Computed values

rearranged form of amorphous HfO2 with F, then modified (O replaced by 2 F: 1.7 per nm²), recoil ejection of HfF from the surface, single trajectory, 18.64 eV kick to the whole HfF group along the outward normal (5 Hf-O and 2 Hf-F surface bonds, Hf 3.35 Å below the topmost atom), 1.19 nm² cell at 0 K, fragment taken as the kicked atoms with the ligands they carried, less any lost on the way by r2SCAN molecular dynamics (remark: may be off, as the trajectory didn't conserve energy well; a learned potential made the glass) → normal kinetic energy of the departing fragment at 119.86 fs 4.09 eV, normal kinetic energy of the departing fragment at 146.58 fs 3.11 eV, normal kinetic energy of the departing fragment at 176.03 fs 2.83 eV, normal kinetic energy of the departing fragment at 203.44 fs 3.11 eV, normal kinetic energy of the departing fragment at 235.34 fs 2.88 eV, normal kinetic energy of the departing fragment at 267.12 fs 1.74 eV
O/W(110) at a coverage of 1.2 atoms/nm², recoil ejection of WO from the surface, recoil of 11.56 eV along the outward normal given to the entire WO group with the ligands it shares with neighbours, 10 W–W and 2 O–W bonds to the surface, W 1.16 Å beneath the top atom, cell area 0.85 nm², 0 K, one trajectory, leaving fragment counted as the kicked atoms and ligands that stayed on, excluding any that detached by r2SCAN molecular dynamics → normal kinetic energy of the departing fragment at 16.13 fs 9.88 eV, normal kinetic energy of the departing fragment at 33.46 fs 7.62 eV, normal kinetic energy of the departing fragment at 54.46 fs 5.41 eV, normal kinetic energy of the departing fragment at 78.46 fs 3.96 eV, normal kinetic energy of the departing fragment at 105.46 fs 2.82 eV, normal kinetic energy of the departing fragment at 138.46 fs 1.31 eV